First-principles data

G0W0 with the Bethe-Salpeter equation (from r²SCAN) run on PdMgF6 [R-3] finished: calculated optical bandgap at the G0W0/BSE level = 2.19 eV, G0W0-BSE energy of the first direct exciton = 2.19 eV, calculated exciton binding energy included in the optical gap = 3.50 eV
G0W0 with the Bethe-Salpeter equation (from r²SCAN) run on MoO3 [R3c] (remark: estimated for the indirect exciton, with the direct one at 3.49 eV) finished: calculated optical bandgap at the G0W0/BSE level = 3.39 eV [measured: MoO3 (Pnma): optical gap = 3.05 eV (approximate)]
G0W0 with the Bethe-Salpeter equation (from r²SCAN) run on AgC4N3 (silver tricyanomethanide) [R-3c] finished: calculated optical bandgap at the G0W0/BSE level = 3.60 eV, G0W0-BSE energy of the first direct exciton = 3.60 eV, calculated exciton binding energy included in the optical gap = 1.15 eV
G0W0 with the Bethe-Salpeter equation (from r²SCAN) run on LiGaO2 [Pna21] finished: calculated optical bandgap at the G0W0/BSE level = 5.70 eV, G0W0-BSE energy of the first direct exciton = 5.70 eV, calculated exciton binding energy included in the optical gap = 0.50 eV [measured: band gap = 5.2 eV]